We ran r²SCAN on strontium gold oxide (SrAu₂O₄) [I4₁/a, tetragonal] and found that its ρ is 9.21 g/cm³, its formation energy ΔEcp relative to the most competing phases is -220 meV atom⁻¹ and its cohesive energy Ec is 4.10 eV/atom.
We ran r2SCAN+rVV10 on potassium chromium phosphide (KCr₂P₂) [I4/mmm, tetragonal] and found that its ρ is 3.29 g/cm³, its cohesive energy Ec is 3.63 eV/atom and its DOS at EF is 0.31 per eV per atom.
When HgMo6S8 [R-3] is calculated with r²SCAN, the ρ is 6.11 g/cm³, the formation energy ΔEcp relative to the most competing phases is 37 meV atom⁻¹, the cohesive energy Ec is 4.60 eV/atom and the DOS at EF is 0.55 per eV per atom.
When sodium cobalt aluminum oxide (Na₃Co₂AlO₆) [P-3m1, trigonal] is calculated with r2SCAN+U, the ρ is 4.59 g/cm³ and the formation energy ΔEcp relative to the most competing phases is 10 meV atom⁻¹.